Simulation summary

Compound	Space group	System	Method	Remark	Result
ZrPdAl	P6$_3$/mmc	-	DFT-r2SCAN	-	ρλ figure of merit for c-axis transport 9.847 10⁻¹⁶ Ω m²
Mo$_3$Rh$_2$Pt	P3m1	-	DFT-r2SCAN	-	ρλ figure of merit for c-axis transport 16.20 10⁻¹⁶ Ω m²
BaCdIn$_3$	I4mm	-	DFT-PBEsol	doubtful	ρλ figure of merit for c-axis transport 26.73 10⁻¹⁶ Ω m²
D022 WNi$_3$	-	-	r2SCAN+rVV10	-	ρλ figure of merit for c-axis transport 25.27 10⁻¹⁶ Ω m²
AgMgSn	I4mm	-	DFT-PBEsol	-	ρλ figure of merit for c-axis transport 9.910 10⁻¹⁶ Ω m²; VRH Poisson's ratio 0.412; v$_L$ (polycrystal) 3.392 km s⁻¹; polycrystalline transverse sound velocity 1.313 km s⁻¹; Debye temperature from elastic wave velocities 161.3 K
SrAuGa$_3$	I4mm	keeping the SrNiGa$_3$ lattice	DFT-PBEsol	-	ρλ figure of merit for c-axis transport 16.14 10⁻¹⁶ Ω m²
Rh$_3$Zn$_2$In	P4/mmm	-	DFT-r2SCAN	-	ρλ figure of merit for c-axis transport 13.48 10⁻¹⁶ Ω m²
Nb$_2$Pd	P4/nmm	keeping the V$_2$Pd lattice	DFT-r2SCAN	-	ρλ figure of merit for c-axis transport 10.60 10⁻¹⁶ Ω m²
Ti$_2$Ru$_3$	I4/mmm	-	DFT-r2SCAN	-	ρλ figure of merit for c-axis transport 18.50 10⁻¹⁶ Ω m²
CaAuZn$_2$Ge	I4mm	-	DFT-r2SCAN	-	ρλ figure of merit for c-axis transport 10.86 10⁻¹⁶ Ω m²
Sc$_2$ZrZn$_3$	P4/mmm	-	DFT-r2SCAN	-	ρλ figure of merit for c-axis transport 24.38 10⁻¹⁶ Ω m²
Mg$_5$Zn	P-6m2	-	DFT-r2SCAN	-	ρλ figure of merit for c-axis transport 11.31 10⁻¹⁶ Ω m²
Ca$_2$PtAu$_3$	R-3m	keeping the Ca$_2$PtNi$_3$ lattice	DFT-PBEsol	-	ρλ figure of merit for c-axis transport 15.26 10⁻¹⁶ Ω m²
BaCuGe	P6$_3$/mmc	-	DFT-r2SCAN	-	ρλ figure of merit for c-axis transport 41.29 10⁻¹⁶ Ω m²
CaMgPd$_2$Si$_2$	P-3m1	keeping the CaMgPd$_2$Ga$_2$ lattice	DFT-r2SCAN	-	ρλ figure of merit for c-axis transport 36.97 10⁻¹⁶ Ω m²
Hf$_4$RhCu	P4/mmm	-	DFT-r2SCAN	-	ρλ figure of merit for c-axis transport 28.83 10⁻¹⁶ Ω m²
SrLaCu$_2$As$_2$	P-3m1	-	DFT-r2SCAN	-	ρλ figure of merit for c-axis transport 256.4 10⁻¹⁶ Ω m²
BaZn2Sn	R-3m	-	DFT-r2SCAN	-	ρλ figure of merit for c-axis transport 17.56 10⁻¹⁶ Ω m²
AuAg$_5$	P-62m	-	DFT-r2SCAN	-	ρλ figure of merit for c-axis transport 10.03 10⁻¹⁶ Ω m²
TiVN	P4/nmm	-	DFT-r2SCAN	-	ρλ figure of merit for c-axis transport 16.96 10⁻¹⁶ Ω m²
Ta$_2$Ti$_3$Ge	R-3m	-	DFT-r2SCAN	-	ρλ figure of merit for c-axis transport 14.31 10⁻¹⁶ Ω m²
LaScCuSi2	I-4m2	-	DFT-r2SCAN	-	ρλ figure of merit for c-axis transport 13.97 10⁻¹⁶ Ω m²
SrPdCu4	P-6m2	-	DFT-r2SCAN	-	ρλ figure of merit for c-axis transport 14.64 10⁻¹⁶ Ω m²
AgLaZnIn$_2$	I4mm	keeping the MgLaZnIn$_2$ lattice	DFT-PBEsol	-	ρλ figure of merit for c-axis transport 17.07 10⁻¹⁶ Ω m²
InMg5	P4/mmm	-	DFT-r2SCAN	-	ρλ figure of merit for c-axis transport 10.61 10⁻¹⁶ Ω m²
CaCo$_3$B$_2$	P6/mmm	-	DFT-r2SCAN	-	ρλ figure of merit for c-axis transport 15.24 10⁻¹⁶ Ω m²
TaNb$_2$Al	P4/mmm	-	DFT-r2SCAN	-	ρλ figure of merit for c-axis transport 11.52 10⁻¹⁶ Ω m²
ZrNbAs	P4/nmm	-	DFT-r2SCAN	-	ρλ figure of merit for c-axis transport 17.35 10⁻¹⁶ Ω m²
PtAg$_5$	P4/mmm	-	DFT-r2SCAN	-	ρλ figure of merit for c-axis transport 12.98 10⁻¹⁶ Ω m²
PdInAu$_2$Sn$_2$	R3m	-	DFT-r2SCAN	-	ρλ figure of merit for c-axis transport 13.39 10⁻¹⁶ Ω m²
CdLaSn	P63/mmc	-	DFT-r2SCAN	-	ρλ figure of merit for c-axis transport 13.51 10⁻¹⁶ Ω m²
Sc2Cu2C	R-3m	on the lattice of Sc2Ag2C	DFT-r2SCAN	-	ρλ figure of merit for c-axis transport 47.78 10⁻¹⁶ Ω m²